First-principles data

Task: estimate the B3LYP-D4/C-PCM with no outer waters result for the uncharged aqueous species [Mg(C3H2O4)(H2O)4] (octahedral, singlet, ligand bound by 2 carboxyl O; ligand, in any protonation state: malonate).
Answer: shortest bond length from Mg to the ligand's carboxyl O 2.018 Å, longest bond length from Mg to the ligand's carboxyl O 2.025 Å, shortest bond length from Mg to water 2.098 Å and longest bond length from Mg to water 2.121 Å